{"compound": "monoclinic ZrO2", "space_group": "P21/c", "system": "C on O's site next to Y on Zr's site, charge +2, spin 1/2, on the O site with 3 Zr at a mean 2.09 Å, about C1 symmetry, nucleus: Zr with 6 O at 2.04 to 2.32 Å and 1 C at 2.54 Å, 2.54 Å from the atom with the most spin", "method": "PBEsol on HSE06 geometries", "remark": "the isotropic part lacks core polarization", "axial ⁹¹Zr hyperfine coupling b (A∥ = a + 2b) [MHz]": -7.30}
{"compound": "zircon (ZrSiO4)", "system": "H(i)–Vac(O) center, charge 0, spin 1/2, about Cs symmetry, nucleus: Zr with 7 O at 2.09 to 2.30 Å and 1 H at 2.36 Å, 3.76 Å from the atom with the most spin", "method": "DD-PBE0 on HSE06 geometries", "remark": "hardly checked against measurements for such a metal; this charge is never the stable one; the orbital term is left out, and may be large; the isotropic part lacks core polarization", "axial ⁹¹Zr hyperfine coupling b (A∥ = a + 2b) [MHz]": 6.41}
{"compound": "monoclinic HfO2", "system": "Zr(Hf)–Sc(Hf) center, charge +1, spin 1, about C1 symmetry, nucleus: Zr with 7 O at 2.04 to 2.28 Å, part of the defect, 4.53 Å from the atom with the most spin", "method": "PBEsol on HSE06 geometries", "remark": "the isotropic part lacks core polarization", "axial ⁹¹Zr hyperfine coupling b (A∥ = a + 2b) [MHz]": -0.18}
{"compound": "ordered Hf0.5Zr0.5O2", "space_group": "Pc, No. 7", "system": "W(Hf)–Al(Zr) center, polar orthorhombic phase, Hf and Zr in alternate (001) planes, charge -2, spin 3/2, about C1 symmetry, nucleus: Zr with 7 O at 2.05 to 2.24 Å, 3.42 Å from the atom with the most spin", "method": "PBEsol on HSE06 geometries", "remark": "hardly checked against measurements for such a metal; the isotropic part lacks core polarization", "axial ⁹¹Zr hyperfine coupling b (A∥ = a + 2b) [MHz]": 0.30}